Calculated properties

crystal & space group & system & experiment & theory & remark & ionisation energy [eV] \\
\hline
tetragonal HfSnO$_{4}$ & I4$_{1}$md, tetragonal & (110)-oriented surface, 4.8 Å thin film & - & LDA & - & 8.07 \\
BaCl$_{2}$ & - & thin film exposing the (10-10) face, thickness of about 14 Å, with substitution of the outermost Cl by I & - & PBEsol+SOC & - & 6.18 \\
cryolite-type Na$_3$ScCl$_6$(010) slab & - & 3.6 Å slab & - & RPBE & - & 6.29 \\
monoclinic AgPS$_{3}$ & C2/m, monoclinic & (110)-oriented surface, 22.6 Å thin film & - & PBE & - & 5.68 \\
β-Si3N4 & P63/m & (0001) surface, 7.3 Å film & - & PW91 & - & 5.83 \\
LiSbSe2 & Cm & (010) surface, 8.4 Å film & - & HSE06@PBE & - & 4.90 \\
ScBiSSeTe & - & sheet & - & LDA & doubtful & 5.69 \\
MgZnTe2 & P3m1 & (11-20) surface, 4.4 Å film & - & HSE06@PBE & - & 6.32 \\
CdCl2 & R-3m & sheet, 1 layer & - & LDA & - & 8.15 \\
rhombohedral BiNaSSe & R3m, rhombohedral & (11-20)-oriented surface, 8.3 Å thin film & - & PBEsol & - & 4.90 \\
CsKTe3 & Cmc21 & (110) surface, 13.9 Å film & - & PW91 & - & 4.19 \\
cubic diamond (C) & - & (111)-oriented surface, H-terminated 16.5 Å slab & - & r²SCAN+rVV10 & - & 3.50 \\
fluorite CaF$_{2}$ & - & (111)-oriented surface, 9.2 Å thin film & CaF2 (Fm-3m): ionisation energy 11.96 eV (printed as work function, Fermi energy plus half the gap) & HSE06@PBE & - & 9.85 \\
zinc-blende GaAs & - & (110)-oriented surface, 10.1 Å thin film & ionisation energy 5.5 eV (zinc blende, single crystal, (110) face, cleaved in UHV) & WC & - & 4.94 \\
ZnSrPF & - & thin film exposing the (100) face, thickness ≈ 8 Å & - & PBE+D3(BJ) & - & 3.87 \\
GeCrTe$_{3}$ & - & isolated sheet & - & PBEsol & - & 4.87 \\